Crystal; Space group; Theory; Nearest-neighbour Hf–N distance [Å]; Nearest-neighbour Hf–In distance [Å]
Hf₄InN; P2/m; r²SCAN; 2.18; 3.02